{"compound": "Ba2HfZrSn4O14", "space_group": "C2", "method": "HSE06 hybrid DFT", "calculated band gap [eV]": 4.07}
{"compound": "monoclinic ordered Zn₀.₅Cd₀.₅Se₂", "space_group": "P2₁/c", "method": "DFT (PBEsol)", "remark": "doubtful", "static permittivity": 22.4}